r2SCAN run on YCo3C (space group Pm-3m) finished: site magnetic moment (max.) = 1.40 Bohr magnetons, magnetic polarization J = 0.69 T, magnitude of the spin polarisation P at the Fermi energy = 23 %, energetic preference for ferromagnetism over the lowest-lying alternative ordering = 42 meV per magnetic atom
r2SCAN+U run on Li2NiO2F (space group C2/m) finished: site magnetic moment (max.) = 0.97 Bohr magnetons, magnetic polarization J = 0.00 T, energetic preference for ferromagnetism over the lowest-lying alternative ordering = -6 meV per magnetic atom
PBE run on CrVF5 (space group C2/c) finished: site magnetic moment (max.) = 2.36 Bohr magnetons, magnetic polarization J = 0.00 T, energetic preference for ferromagnetism over the lowest-lying alternative ordering = -10 meV per magnetic atom; vs lab value: saturation moment per atom = 0.123 μB
r2SCAN run on Sc6Sn2As (space group P-62m) finished: site magnetic moment (max.) = 0.42 Bohr magnetons, magnetic polarization J = 0.26 T, magnitude of the spin polarisation P at the Fermi energy = 41 %, energetic preference for ferromagnetism over the lowest-lying alternative ordering = 5 meV per magnetic atom